Computed values

Within RPBE, self-diffusion of Ir along the fcc Ir Σ9[1-10](114) STGB (remark: the same calculation in r2SCAN missed its lab check) is found to have a formation energy of the Ir vacancy of 1.12 eV and a formation energy of the Ir self-interstitial of 2.14 eV.
Within r2SCAN meta-GGA, Ir self-diffusion along the coincidence interface of Ir(111) with TiN(001) (matched at 16:11 surface cells, rotated by 4.3°, TiN strained by 3.6% and 0.3%) (remark: this method missed its lab check; an idealized interface) is found to have a formation energy of the Ir vacancy of 1.14 eV and a formation energy of the Ir self-interstitial of 3.79 eV.